Compound  Space group  Functional  Lowest ω_opt(Γ) (< 0 if imaginary) [cm^-1]
trigonal Zr2Ni12Si7  #147  MACE-MPA-0 (machine-learned potential)  -88.09